According to PET-OMAD-S (machine-learned potential), Ta2AgAl5 (P4/mmm) has a V/N of 16.0 Å³ per atom.